First-principles data

Formula  Symmetry  Functional  Result
rhombohedral Na4BaAs2  R-3m  r²SCAN  volume 27.0 Å³/atom
tetragonal YFeSi  P4/nmm  LDA  density of states within about 0.2 eV of the Fermi level 0.860 states/eV per atom